Simulation summary

1. RuCl2(CO)2(a) → RuCl2(CO)(a) + CO(a) on the ruthenium (0001) surface: optB88-vdW//rev-vdW-DF2 (remark: the same calculation in rev-vdW-DF2 missed its lab check) E_a from the adsorbed reactant 0.52 eV
2. the reaction CH3CHCHCH2* → CH2CHCHCH2* + H* on Mo(110): RPBE//rev-vdW-DF2 E_a from the adsorbed reactant 0.34 eV